Crystal & Case & Theory & Remark & Result \\
\hline
aqueous Si-N bond scission in Si(NH$_{2}$)$_{3}$-N(SiH$_{3}$)$_{2}$ (a cluster representing silicon nitride) by H$_{3}$PO$_{4}$ in the presence of H$_{3}$O⁺ & associative reaction path, 1 M etchant as a preformed complex, 3 added explicit waters & r2SCAN-D4/SMD//B3LYP-D4 & this method missed its lab check; the change with temperature is unreliable; probably overstates the barrier, as another protonated group would leave first; ωB97M-V's Si-N barriers are far below those from measured etch rates & log10 of the Eyring rate per bond in s⁻¹ (80 °C, 1 mol/L of preassociated etchant) 6.0; log10 of the Eyring rate per bond in s⁻¹ (160 °C, 1 mol/L of preassociated etchant) 7.1 \\
bare Ru(0001) & O atom (in CO; bonded to C) of the adsorbed product of the step Ru(dmbd)(CO)3 → Ru(dmbd)(CO)2* + CO* (dmbd = 2,3-dimethylbutadiene), coverage 0.99 per nm² & r2SCAN on r2SCAN+rVV10 geometries & the product may have lower forms & Bader charge of O (ground state) -1.13 e; Bader charge of O (with the core hole, counting its charge) -0.75 e; adsorbate's gain of Bader electrons with the core hole (which overstates the charge transfer) 0.93 \\